First-principles data

[rev-vdW-DF2] single fluorine adatom on a bare RuAl(110) surface: nearest-neighbour distance to Al at the preferred adsorption site = 1.96 angstrom, elevation above the unadsorbed surface's outermost atom at the energetically lowest site = 1.41 angstrom, Bader charge in the most favourable adsorption site = -0.92 e, abs(μ_spin) on the adatom (Hirshfeld, lowest site) = 0.00 μ_B
[r2SCAN+rVV10] isolated Cu adatom on strained Al(111) (in-plane ε_xx = ε_yy = −3%): d_TS(ad–Al), shortest, lowest-barrier hop = 2.33 angstrom, height h at the TS of the most favorable hop, above the top atom of the clean surface = 1.67 angstrom, net atomic charge from Bader analysis at the saddle of the easiest hop = -1.15 e, absolute value of the Hirshfeld-projected spin moment on the adatom, easiest-hop TS = 0.00 μ_B